Simulation summary

In the lab, BaSO4 (Pnma) shows a density of 4.47 g/cm³ (barite) and a cohesive energy of 2929 kJ/mol (298.15 K, enthalpy of atomisation at 298 K). We ran r²SCAN+rVV10 on baryte (BaSO₄) and found that its density is 4.55 g/cm³, its formation energy ΔEcp relative to the most competing phases is -161 meV atom⁻¹ and its crystal binding energy relative to isolated atoms is 5.30 eV/atom.
When cesium copper chromium sulfide (Cs₂CuCrS₄) (space group #70) is calculated with r²SCAN, the density is 3.62 g/cm³, the formation energy ΔEcp relative to the most competing phases is 8 meV atom⁻¹, the crystal binding energy relative to isolated atoms is 3.57 eV/atom and the density of states at the Fermi level is 0.54 per eV per atom.
When zirconium niobium oxide (ZrNbO₄) (space group #12) is calculated with r²SCAN, the density is 4.90 g/cm³, the formation energy ΔEcp relative to the most competing phases is 110 meV atom⁻¹ and the crystal binding energy relative to isolated atoms is 7.07 eV/atom.
When Zr₈C₃O₂ (space group #166) is calculated with r²SCAN, the density is 6.61 g/cm³, the formation energy ΔEcp relative to the most competing phases is 20 meV atom⁻¹, the crystal binding energy relative to isolated atoms is 7.10 eV/atom and the density of states at the Fermi level is 0.40 per eV per atom.
We ran r²SCAN on intermetallic LiPd₃In₄ (space group #229) and found that its density is 9.29 g/cm³, its formation energy ΔEcp relative to the most competing phases is 61 meV atom⁻¹, its crystal binding energy relative to isolated atoms is 3.44 eV/atom and its density of states at the Fermi level is 0.28 per eV per atom.
We ran r²SCAN on V6MoMn (space group R-3m) and found that its density is 7.05 g/cm³, its formation energy ΔEcp relative to the most competing phases is 37 meV atom⁻¹, its crystal binding energy relative to isolated atoms is 4.68 eV/atom and its density of states at the Fermi level is 0.81 per eV per atom.
When cobalt gallium boride (Co₂₁Ga₂B₆) (space group #225) is calculated with revTPSS, the density is 8.73 g/cm³ and the density of states at the Fermi level is 1.06 per eV per atom.
When Zr2Ga3 (space group Fdd2) is calculated with r²SCAN, the density is 7.25 g/cm³, the formation energy ΔEcp relative to the most competing phases is -3 meV atom⁻¹, the crystal binding energy relative to isolated atoms is 4.66 eV/atom and the density of states at the Fermi level is 0.46 per eV per atom.
When Sm11Ni4In9 (space group Cmmm) is calculated with r²SCAN, the density is 8.15 g/cm³, the formation energy ΔEcp relative to the most competing phases is -8 meV atom⁻¹ and the density of states at the Fermi level is 0.54 per eV per atom.
When strontium cadmium oxide (SrCd₂O₃) (space group #71) is calculated with r²SCAN, the density is 6.68 g/cm³, the formation energy ΔEcp relative to the most competing phases is 79 meV atom⁻¹ and the crystal binding energy relative to isolated atoms is 3.83 eV/atom.
When intermetallic TaGa₂ (space group #63) is calculated with r²SCAN, the density is 11.08 g/cm³, the formation energy ΔEcp relative to the most competing phases is 23 meV atom⁻¹, the crystal binding energy relative to isolated atoms is 4.78 eV/atom and the density of states at the Fermi level is 0.32 per eV per atom.
We ran r²SCAN on intermetallic SrRh₂Ga₃ (space group #63) and found that its density is 7.45 g/cm³, its formation energy ΔEcp relative to the most competing phases is -24 meV atom⁻¹, its crystal binding energy relative to isolated atoms is 4.26 eV/atom and its density of states at the Fermi level is 0.36 per eV per atom.